Compound & Case & Method & Remark & Result \\
\hline
the reaction SiHCl3* → SiCl3* + H* on Ni/Si-terminated NiSi(111) precovered with 1.7 CH2CHCH2 per nm² & 1.16 nm² cell & rev-vdW-DF2 & this method missed its lab check on clean surfaces' barriers & activation barrier relative to the adsorbed reactant 0.17 eV; ΔETS relative to the clean surface (gas-phase reference for both) -0.16 eV \\
the reaction CC(O)O* → CO2* + C* on Rh(100) & - & rev-vdW-DF2 & this method missed its lab check & activation barrier relative to the adsorbed reactant 0.37 eV \\
surface reaction Hf(HF)NF_ads → HfNF_ads + HF_ads at the Hf/N-terminated (100) surface of HfN & - & rev-vdW-DF2 & this method missed its lab check; freeing the products takes more than this barrier; a reactant or product has no intact minimum & activation barrier relative to the adsorbed reactant 0.36 eV \\
cleavage of adsorbed CH3CH(CH3)OH to adsorbed CH3CH(CH3)O plus adsorbed H on Mo(110) precovered to 1.1 PhMe per nm² & 1.75 nm² cell & r2SCAN+rVV10//rev-vdW-DF2 & the same calculation in rev-vdW-DF2 missed its lab check on clean surfaces' barriers & activation barrier relative to the adsorbed reactant 0.21 eV \\
1,5-cyclooctadiene ligand loss from IrO(cod)* on Ir(100), leaving IrO* and cod* on the surface & cod: 1,5-cyclooctadiene & r2SCAN+rVV10//rev-vdW-DF2 & the same calculation in rev-vdW-DF2 missed its lab check; further bonds break past the saddle & activation barrier relative to the adsorbed reactant 2.55 eV \\
the reaction CH3CH(CH3)NCCH3* → CH3C(CH3)NCCH3* + H* on Al-terminated NiAl(100) & - & optB88-vdW//rev-vdW-DF2 & the same calculation in rev-vdW-DF2 missed its lab check & activation barrier relative to the adsorbed reactant 0.91 eV \\
the reaction N(CH3)2* → CH3NCH2* + H* on Pt(111) & - & r2SCAN+rVV10//rev-vdW-DF2 & the same calculation in rev-vdW-DF2 missed its lab check & activation barrier relative to the adsorbed reactant 0.45 eV \\
CH3CH2OH* → CH3CHOH* + H* on Cp-precovered Ru(0001) (1.9 Cp/nm²) & 1.59 nm² cell & rev-vdW-DF2 & this method missed its lab check on clean surfaces' barriers & activation barrier relative to the adsorbed reactant 0.71 eV; activation energy of the reverse reaction from the separately adsorbed products 0.83 eV \\